GeSiSe3 (C2/m) | r2SCAN with spin–orbit coupling (remark: The undoped crystal's own electrons and holes change the coefficient by 10 μV/K or more up to 10¹⁸ per cm³ at 900 K, and the second set's often at heavier doping and lower temperature too. Those values hang on the gap, and on giving electrons and holes the same relaxation time. r2SCAN usually makes a gap too narrow. HSE06 gives these bands a gap of 1.55 eV) | Seebeck coefficient along the maximum-conductivity direction at zero doping and T = 600 K -278 uV/K | Seebeck coefficient along the maximum-conductivity direction at zero doping and T = 900 K -200 uV/K | intrinsic S at T = 600 K along the principal axis with the second-largest σ -860 uV/K | intrinsic S at T = 900 K along the principal axis with the second-largest σ -630 uV/K | S (undoped, third-best conducting axis, 600 K) -768 uV/K | S (undoped, third-best conducting axis, 900 K) -624 uV/K